crystal; symmetry; theory; remark; highest optical phonon frequency at Γ [cm^-1]
MnMo7; P4/mmm; PET-OMat-S (machine-learned potential); without LO-TO splitting; 255
Zn2InAs2; I4/mmm, tetragonal; LDA; without LO-TO splitting; 201